Simulation summary

formula & functional & remark & barrier height from the adsorbed reactant to the transition state [eV] \\
\hline
the reaction cyclo[CH(SiI)CHCHCHCH]* → cyclo[CH(Si)CHCHCHCH]* + I* on Si-terminated PtSi(011) (axes b < a < c) & r²SCAN+rVV10//rev-vdW-DF2 & the same calculation in rev-vdW-DF2 missed its lab check; the saddle has no imaginary mode on a rigid slab & 0.49 \\